Computed values

With DFT-LDA, we obtain for the CaH2F4(010) surface (space group #70) (7.5 Å film) (remark: doubtful: it includes the strain energy of another functional's geometry) a surface energy of 0.66 J m-2.
Calculations on the Bi3GaO6(001) surface (space group #14) (4.1 Å film) with HISS+SOC (remark: doubtful: it includes the strain energy of another functional's geometry) yield a surface energy of 0.62 J m-2.
Calculations on the TiPt(001) surface (space group #62) (10.9 Å film) with EAM (force field) yield a surface energy of 1.93 J m-2.
Calculations on the (100) surface of GeSiC2 (space group Ama2) (10.6 Å film) with HSE06 hybrid DFT (remark: doubtful: it includes the strain energy of another functional's geometry) yield a surface energy of -0.28 J m-2.
Calculations on the (11-20) surface of RbMoTeO6 (space group P312) (10.7 Å film) with TM (remark: doubtful: it includes the strain energy of another functional's geometry) yield a surface energy of 0.01 J m-2.
With MACE-MPA-0 (machine-learned potential), we obtain for the TiTcCoSn(110) surface (space group #216) (8.7 Å film) a surface energy of 1.86 J m-2.
With HSE12, we obtain for the MgSnZn2O4(010) surface (space group #8) (5.0 Å film) (remark: doubtful: it includes the strain energy of another functional's geometry) a surface energy of 0.51 J m-2.
Calculations on the TiTa2C2(110) surface (space group #15) (8.8 Å film) with DFT (PBEsol) yield a surface energy of 3.66 J m-2.